| crystal | case | method | remark | result |
|---|---|---|---|---|
| the aqueous cleavage of the Si-H bond of Si(SiH3)2(OH)-H (a cluster model of silicon) by F⁻ with NH4⁺ | 3 further explicit waters, etchant at 1 mol/L, its parts already together, associative path | LC-ωPBE-D3(BJ)/SMD//B3LYP-D4 | this method missed its lab check | activation free energy at 25 °C (largest rise from the reactants or any earlier minimum) 78.4 kJ mol⁻¹; log10 of the pseudo-first-order Eyring rate constant per bond in s⁻¹ at 25 °C and 1 mol/L preassociated etchant -0.9 |
| Si-Si bond oxidation of SiH3-SiH3 (silicon cluster model) by HO2⁻ in aqueous solution | 4 further explicit waters, etchant at 1 mol/L, multistep oxidation | ωB97M-V/SMD//B3LYP-D4 | this method missed its lab check | activation free energy at 25 °C (largest rise from the reactants or any earlier minimum) 59.4 kJ mol⁻¹; log₁₀(k_TST/s⁻¹) per bond (25 °C, [etchant] = 1 M) 2.4; log_10 of the per-bond second-order Eyring rate constant (M⁻¹ s⁻¹) at 25 °C in the dilute limit 2.4 |
| aqueous cleavage of the Si-O bond of Si(OH)3-OGe(OH)3 (a cluster model of SiGe's oxide) by HO2⁻ (keeping its O-O bond) | 3 further explicit waters, etchant at 1 mol/L, associative path | ωB97M-V/SMD//B3LYP-D4 | this method missed its lab check | activation free energy at 25 °C (largest rise from the reactants or any earlier minimum) 54.8 kJ mol⁻¹; log₁₀(k_TST/s⁻¹) per bond (25 °C, [etchant] = 1 M) 3.2; log_10 of the per-bond second-order Eyring rate constant (M⁻¹ s⁻¹) at 25 °C in the dilute limit 6.4 |
| Sc-N bond-breaking step in wet etching of ScN (modeled by the ScCl2(H2O)-NHSc(OH)2(H2O) cluster) by liquid water | 3 further explicit waters, in pure water, hydrolysis | ωB97M-V/SMD//B3LYP-D4 | this method missed its lab check; the metal has fewer neighbors than in many solids, so may react far more easily than its film; the metal may hold too few waters; ωB97M-V's barriers on metals are below measured ones; forms with a further bridge, which can be much lower, were left out | activation free energy at 25 °C (largest rise from the reactants or any earlier minimum) 68.6 kJ mol⁻¹; log10 of the per-bond transition state theory rate in s⁻¹ at 25 °C in pure H2O 0.8 |
| GeH(OH)2-GeH3/H2O etch reaction (germanium cluster model, Ge-Ge bond breaking, NH3-assisted, aqueous) | 3 further explicit waters, etchant at 1 mol/L, associative path | ωB97M-V/C-PCM//B3LYP-D4 | this method missed its lab check; ωB97M-V's barriers for Ge and SiGe are far above those from measured etch rates | activation free energy at 25 °C (largest rise from the reactants or any earlier minimum) 98.5 kJ mol⁻¹; log₁₀(k_TST/s⁻¹) per bond (25 °C, [etchant] = 1 M) -4.5 |
| OH⁻ attack, with N(CH3)4⁺ present, on the B-O bond of the BSG cluster BF2-OSi(OH)3 in water | 3 further explicit waters, etchant at 1 mol/L, its parts already together, an alternative to the lowest path found, associative path | PBE0-D3(BJ)/SMD//B3LYP-D4 | this method missed its lab check; rough, as a constrained structure stands in for a saddle | activation free energy at 25 °C (largest rise from the reactants or any earlier minimum) 103.3 kJ mol⁻¹ |
| the aqueous cleavage of the Hf-O bond of Hf(OSiH3)2(OH)-OSiH3 (a cluster model of a silicate of Hf) by HF2⁻ | 3 further explicit waters, etchant at 1 mol/L, a path on which the metal first binds the new group | LC-ωPBE-D3(BJ)/SMD//B3LYP-D4 | this method missed its lab check; the metal has fewer neighbors than in many solids, so may react far more easily than its film; the metal may hold too few waters; ωB97M-V's barriers on metals are below measured ones; forms with a further bridge, which can be much lower, were left out | activation free energy at 25 °C (largest rise from the reactants or any earlier minimum) 65.0 kJ mol⁻¹; log₁₀(k_TST/s⁻¹) per bond (25 °C, [etchant] = 1 M) 1.4 |
| aqueous cleavage of the Si-C bond of SiF3-CH2SiH3 (a cluster model of SiC or SiCO) by water (helped by NH3) | 3 further explicit waters, etchant at 1 mol/L, associative path | PBE0-D3(BJ)/SMD//B3LYP-D4 | this method missed its lab check | activation free energy at 25 °C (largest rise from the reactants or any earlier minimum) 130.5 kJ mol⁻¹; log₁₀(k_TST/s⁻¹) per bond (25 °C, [etchant] = 1 M) -10.1 |
| aqueous-phase H2O2 oxidation of the SiF3-SiH2F cluster model of Si at its Si-Si bond | 3 further explicit waters, etchant at 1 mol/L, an alternative to the lowest path found, multistep oxidation | r²SCAN-D4/SMD//B3LYP-D4 | this method missed its lab check | activation free energy at 25 °C (largest rise from the reactants or any earlier minimum) 16.7 kJ mol⁻¹ |
| OH⁻-induced splitting of the Si–N bond of the water-solvated silicon nitride cluster Si(NH2)2(OH)-NHSiH3 | 6 further explicit waters, etchant at 1 mol/L, associative path | PBE0-D3(BJ)/SMD//B3LYP-D4 | this method missed its lab check; ωB97M-V's Si-N barriers are far below those from measured etch rates | activation free energy at 25 °C (largest rise from the reactants or any earlier minimum) 61.3 kJ mol⁻¹; log₁₀(k_TST/s⁻¹) per bond (25 °C, [etchant] = 1 M) 2.0 |
| aqueous-phase rupture of the Si–O linkage by H2O, facilitated by H3PO4, in aluminum silicate modeled as the cluster SiF3-OAl(OH)2(H2O) | 3 further explicit waters, etchant at 1 mol/L, an alternative to the lowest path found, associative path | ωB97M-V/C-PCM//B3LYP-D4 | this method missed its lab check; the metal has fewer neighbors than in many solids, so may react far more easily than its film; the metal may hold too few waters; forms with a further bridge, which can be much lower, were left out | activation free energy at 25 °C (largest rise from the reactants or any earlier minimum) 50.4 kJ mol⁻¹ |
| HCl attack on a Ga(OH)F(H2O)-NHGa(OH)2(H2O) cluster representing GaN with Ga–N bond rupture in aqueous medium | 3 further explicit waters, etchant at 1 mol/L, its parts already together, a path on which the metal first binds the new group | ωB97M-V/C-PCM//B3LYP-D4 | this method missed its lab check; the metal has fewer neighbors than in many solids, so may react far more easily than its film; the metal may hold too few waters; ωB97M-V's barriers on metals are below measured ones; forms with a further bridge, which can be much lower, were left out | activation free energy at 25 °C (largest rise from the reactants or any earlier minimum) 46.9 kJ mol⁻¹; log10 of the pseudo-first-order Eyring rate constant per bond in s⁻¹ at 25 °C and 1 mol/L preassociated etchant 4.6 |